Calculated properties

Calculations on monoclinic ScRhO3 in P21/c, No. 14 with r2SCAN meta-GGA yield an energy above the convex hull of 2 meV/atom, an E_coh of 5.97 eV atom⁻¹ and a crystal density of 6.22 g/cm^3.
With r2SCAN meta-GGA, we obtain for monoclinic magnesium indate in Cm, No. 8 an energy above the convex hull of 35 meV/atom, an E_coh of 4.69 eV atom⁻¹ and a crystal density of 6.01 g/cm^3.